compound, system, theory, remark, adiabatic electron affinity (the anion is rearranged) [eV]
gaseous Fe(CO)3(NCMe), name: (acetonitrile)tricarbonyliron, ωB97M-V//ωB97X-D3(BJ), not checked against measurements; the ion may have a lower form, 1.45